Simulation summary

[r²SCAN] Pd₂SrAs₂ [No. 123], (112) surface plane: surface energy γ = 0.71 J/m2
[r²SCAN+rVV10] PtPb2Bi2 [P4bm]: bulk modulus B_0 = 60 GPa